Within r2SCAN meta-GGA, gamma-TiAl (P4/mmm) ([001], [110] shear strain component = +3.6%) is found to have a min. optical phonon freq. at Γ (imag. as negative) of 269.0 cm⁻¹.
Zn2SiGeSe6 (R3) (-1.5% uniaxial strain along [0001]) was studied in r2SCAN+D3(BJ), where its mean transverse normal strain equals 0.106 %.
MgLa₂ZrO₆ (R-3) (at the lattice parameters of MgLa₂TiO₆) was studied in B3LYP (remark: without LO-TO splitting), where its ω_max(Γ) equals 772 cm⁻¹.
Within PET-OMAD-S (machine-learned potential), SrCa₃Ge₄ (Cm) (+2% strain along [100], no Poisson relaxation) (remark: without LO-TO splitting) is found to have an ω_max(Γ) of 207 cm⁻¹.
When unstrained AlSb (zincblende, F-43m) is measured, the thermal conductivity is 0.59 W/(cm K). AlSb (F-43m) (-1% uniaxial strain along [110]) was studied in GGA-PBEsol, where its min. optical phonon freq. at Γ (imag. as negative) equals 311.8 cm⁻¹, its Tr(κ_L)/3 at 300 K equals 42.51 W/m-K and its Tr(κ_L)/3 at 300 K with zero isotopic mass variance equals 43.45 W/m-K.
BaV₂F₆ (P-31m) was studied in r2SCAN+D3(BJ)-ATM (remark: not the ground state), where its largest local spin magnetic moment μ_spin equals 2.434 μB.
Au₂ZnAsS₄ (I-42m) was studied in rev-vdW-DF2, where its electronic density of states near the Fermi level (within about 0.2 eV) equals 0.399 states/eV per atom.
Sr₂IrCd (Cm) (ε_biax = +2.25% in the (001) plane, all other strains zero) was studied in r2SCAN meta-GGA, where its min. optical phonon freq. at Γ (imag. as negative) equals 73.74 cm⁻¹.